Computed values

| compound | space group | theory | magnetic moment [μB per atom] |
|---|---|---|---|
| Sc₂ZrGa | Pmma | r2SCAN | 0.0 |
| GdSbTe | P4/nmm | r²SCAN+rVV10 | 0.0 |
| Tl₂U₃Te₆ | C2/m | r²SCAN+rVV10 | 0.0 |
| NaPdO(AsO₄) | C2/c | r2SCAN | 0.0 |
| K₂CdPu₃O₁₂ | P2/c | r2SCAN | 0.2 |
| Mg₄MnPt₅ | P4/mmm | r2SCAN | 0.0 |
| Nb2MnIn | P4/mmm | r2SCAN | 0.0 |
| HfWO₄ | Cmmm | r²SCAN+U | 0.0 |